[ωB97X-D3(BJ)] gaseous NbF4(OiPr)⁻, doublet, anion of: tetrafluoro(isopropoxo)niobium: Hirshfeld partial charge on niobium = 0.79 e, Hirshfeld q_min(F) = -0.40 e, maximum Hirshfeld partial charge among the F atoms = -0.33 e, total Hirshfeld charge of the OCH(CH₃)₂ fragment = -0.35 e, Hirshfeld Nα − Nβ for the Nb atom = 0.82, lowest Hirshfeld spin population on a single F atom = 0.01